Simulation summary

1. CsCl-type rubidium bromide, free holes: r2SCAN + SOC Seebeck coefficient at 900 K and a carrier concentration of 1e+18 cm⁻³ 880 μV/K, Seebeck coefficient at 900 K and a carrier concentration of 1e+19 cm⁻³ 682 μV/K, Seebeck coefficient at 900 K and a carrier concentration of 1e+20 cm⁻³ 484 μV/K, Seebeck coefficient at 900 K and a carrier concentration of 1e+21 cm⁻³ 286 μV/K
2. BaAg2GeSe2S2 (C2), holes: r2SCAN + SOC (remark: The undoped crystal's own electrons and holes change the coefficient by 10 μV/K or more up to 10¹⁸ per cm³ at 900 K, and the second set's often at heavier doping and lower temperature too. Those values hang on the gap, and on giving electrons and holes the same relaxation time. r2SCAN usually makes a gap too narrow. HSE06 gives these bands a gap of 1.29 eV) maximum PF/τ at 300 K 2.8 ×10¹⁰ W/(m K² s), maximum PF/τ at 600 K 7.8 ×10¹⁰ W/(m K² s), maximum PF/τ at 900 K 14 ×10¹⁰ W/(m K² s)
3. Ba₃SrSi₈O₈N₈ (#1): r2SCAN computed minimum direct band gap 4.40 eV
4. WSeS (P-6m2), at 600 K: r2SCAN+rVV10 median heat-carrier speed in the least thermally conductive direction 1.3 km s⁻¹, median τph (heat carriers, lowest-κ direction) 42 ps
5. ordered SnSe₁.₅S₀.₅ (#2), conduction electrons: r2SCAN + SOC (remark: The undoped crystal's own electrons and holes change the coefficient by 10 μV/K or more up to 10¹⁸ per cm³ at 600 K and up to 10¹⁹ at 900 K, and the second set's often at heavier doping and lower temperature too. Those values hang on the gap, and on giving electrons and holes the same relaxation time. r2SCAN usually makes a gap too narrow. HSE06 gives these bands a gap of 1.06 eV) Seebeck coefficient at 300 K and a carrier concentration of 1e+18 cm⁻³ -467 μV/K, Seebeck coefficient at 300 K and a carrier concentration of 1e+19 cm⁻³ -273 μV/K, Seebeck coefficient at 300 K and a carrier concentration of 1e+20 cm⁻³ -107 μV/K, Seebeck coefficient at 300 K and a carrier concentration of 1e+21 cm⁻³ -22 μV/K
6. cubic barium calcium tungstate, conduction electrons: r2SCAN + SOC Seebeck coefficient at 600 K and a carrier concentration of 1e+18 cm⁻³ -697 μV/K, Seebeck coefficient at 600 K and a carrier concentration of 1e+19 cm⁻³ -499 μV/K, Seebeck coefficient at 600 K and a carrier concentration of 1e+20 cm⁻³ -304 μV/K, Seebeck coefficient at 600 K and a carrier concentration of 1e+21 cm⁻³ -131 μV/K
7. BiAlF₆ (#148): r2SCAN dNN(Al–F) 1.81 Å, dNN(Bi–F) 2.28 Å
8. RbSc(SO₄)₂ (#164): HSE06 high-frequency dielectric constant ε∞ 2.38, n 1.54, birefringence magnitude 0.032, normal-incidence reflectivity from ε∞ 0.046, electronic polarizability 14.4 Å³ per formula unit [experiment: RbSc(SO4)2 (phase not stated): refractive index = 1.553 (single crystal, at 589 nm, greatest principal value)]
9. Ba₂Lu₂O₅ (#123): r2SCAN (remark: has imaginary modes) most imaginary phonon frequency -92 cm-1, largest phonon frequency in the Brillouin zone 767 cm-1, highest zone-center longitudinal optical phonon frequency 767 cm-1
10. Sr2FeRuO6 (C2/m): r2SCAN+U mean phonon frequency ⟨ω⟩ for Sr atoms 128 cm-1, mean phonon frequency ⟨ω⟩ for Fe atoms 243 cm-1, mean phonon frequency ⟨ω⟩ for Ru atoms 269 cm-1, mean phonon frequency ⟨ω⟩ for O atoms 390 cm-1
11. Ba7Hf(BO3)6 (R-3): r2SCAN ν of the strongest IR band 1296 cm-1, integrated molar absorption coefficient of the strongest IR band 6971 km/mol, summed IR intensity ΣI_IR 25810 km/mol, highest infrared-active longitudinal optical mode frequency 1349 cm-1
12. tetradymite-type Sb₂Te₂Se (#166): r2SCAN+rVV10 Sb c-axis RMS displacement at 298 K 0.152 Å, u_rms of Sb perpendicular to c at 298 K 0.111 Å, Te c-axis RMS displacement at 298 K 0.134 Å, u_rms of Te perpendicular to c at 298 K 0.105 Å, Se c-axis RMS displacement at 298 K 0.118 Å, u_rms of Se perpendicular to c at 298 K 0.103 Å
13. gallium telluride (#166), absolute temperature 300 K: r2SCAN+rVV10 intragranular κ_lat along the a axis (grain size 100 nm) 7.1 W m-1 K-1, intragrain lattice thermal conductivity along b for a grain size of 100 nm 7.1 W m-1 K-1, c-axis lattice thermal conductivity of a single 100 nm grain 0.68 W m-1 K-1
14. dysprosium oxide (#164): r2SCAN αe 2.40, electron polaron binding energy Ep 163 meV, polaron mass for electrons 1.3 m_0, Fröhlich coupling constant α for holes 2.83, E_bind of the hole polaron 194 meV, polaron effective mass mp* (holes) 2.0 m_0
15. PtGeSeS₂ (#12), absolute temperature 300 K: r2SCAN+rVV10 ω at 50% κph accumulation 57 cm-1, ω at 90% κph accumulation 113 cm-1
16. hexagonal lanthanum bromide: r2SCAN+rVV10 (remark: without LO-TO splitting) highest-frequency Γ mode without LO–TO splitting 161 cm-1
17. LaAg₂Zn₃ (#191): r2SCAN intrinsic resistivity at 300 K 25.0 micro-ohm cm
18. Ca₆Si₂NF (#225), free holes: r2SCAN + SOC (remark: The undoped crystal's own electrons and holes change the coefficient by 10 μV/K or more up to 10¹⁸ per cm³ at 600 K and up to 10¹⁹ at 900 K, and the second set's often at heavier doping and lower temperature too. Those values hang on the gap, and on giving electrons and holes the same relaxation time. r2SCAN usually makes a gap too narrow. HSE06 gives these bands a gap of 0.66 eV) Seebeck coefficient at 900 K and a carrier concentration of 1e+18 cm⁻³ 98 μV/K, Seebeck coefficient at 900 K and a carrier concentration of 1e+19 cm⁻³ 281 μV/K, Seebeck coefficient at 900 K and a carrier concentration of 1e+20 cm⁻³ 196 μV/K, Seebeck coefficient at 900 K and a carrier concentration of 1e+21 cm⁻³ 79 μV/K
19. Sr₂SnSeS₃ (#40), conduction electrons: r2SCAN + SOC Seebeck coefficient at 300 K and a carrier concentration of 1e+18 cm⁻³ -401 μV/K, Seebeck coefficient at 300 K and a carrier concentration of 1e+19 cm⁻³ -212 μV/K, Seebeck coefficient at 300 K and a carrier concentration of 1e+20 cm⁻³ -84 μV/K, Seebeck coefficient at 300 K and a carrier concentration of 1e+21 cm⁻³ -56 μV/K
20. Sr₂BiInO₆ (#14): r2SCAN + SOC intrinsic thermopower at 900 K with a scattering rate proportional to the density of states -844 μV/K
21. Nb₃Sb (#223): r2SCAN Nb root mean square displacement (1D RMSD) at 0 K 0.034 Å, Sb root mean square displacement (1D RMSD) at 0 K 0.032 Å
22. RbSbB₂O₆ (#9): r2SCAN (remark: signs depend on the cell's orientation) ionic Pockels coefficient r11 0.41 pm/V, ionic Pockels coefficient r23 0.22 pm/V, ionic Pockels coefficient r13 -0.32 pm/V, ionic Pockels coefficient r31 -0.44 pm/V, ionic Pockels coefficient r42 0.06 pm/V, ionic Pockels coefficient r51 -0.20 pm/V
23. SrLaAsTe (R3m): r2SCAN+rVV10 and r2SCAN αe 0.996, electron polaron binding energy Ep 23 meV, polaron mass for electrons 0.45 m_0, Fröhlich coupling constant α for holes 1.10, E_bind of the hole polaron 26 meV, polaron effective mass mp* (holes) 0.66 m_0
24. platinum disulfide (#227): r2SCAN Pt root mean square displacement (1D RMSD) at 0 K 0.028 Å, S root mean square displacement (1D RMSD) at 0 K 0.046 Å